First-principles data

Cs3Dy2YS6 (space group C2/m) | r2SCAN+rVV10 shifted to the HSE06 gap (remark: 4f levels left out) | onset of direct absorption at 1 per μm: 3.61 eV | calculated onset above band gap: 0.59 eV | onset of direct absorption at 10 per μm: 3.76 eV | direct absorption at 589 nm: 0.00 per μm | efficiency of an ideal solar cell 0.5 μm thick by direct absorption: 0.7 %
La2AgCuO2Te2 (space group P-4m2) | r2SCAN meta-GGA | field gradient Vzz (Cu): -0.79 ×10²¹ V/m² | field gradient's asymmetry (Cu): 0.00 | quadrupole coupling size (Cu): 4.20 MHz | highest NQR line (Cu): 2.10 MHz | field gradient Vzz (Te): 10.9 ×10²¹ V/m² | field gradient's asymmetry (Te): 0.18